{"compound": "Si(111) capped by a monolayer of F, one on each topmost Si", "system": "etch step (*Si)SiF3 + F2(g) → *SiF + SiF4(g) (F2 breaking the last Si-Si back bond; once the site has reacted with 2 F2), simulation cell with a 1.15 nm² cross-section parallel to the surface", "method": "r²SCAN+rVV10", "remark": "not checked against measurements; an adsorbed atom starts beneath the surface", "adsorption energy E_ads prior to reaction, with negative values for exothermic adsorption [eV]": -0.10, "E_rxn at the best site found, isolated reactants to isolated products [eV]": -8.26}
{"compound": "hydroxylated (0001) surface of α-quartz SiO2 with 9.7 geminal Si-OH groups per nm²", "system": "etch step (*O)2SiF2 + NH3(g) → (*O)SiF2(NH2) + *OH (NH3 breaking the Si-O back bond), computational cell spanning 1.44 nm² in the surface plane", "method": "HSE06-D3(BJ)//r²SCAN+rVV10", "remark": "not checked against measurements", "adsorption energy ΔE_ads of the unreacted species (more negative = more strongly bound) [eV]": -0.78, "reaction energy from separated reactants to product [eV]": 0.57, "E(product) − E(separated reactants) at the best site found [eV]": 0.06}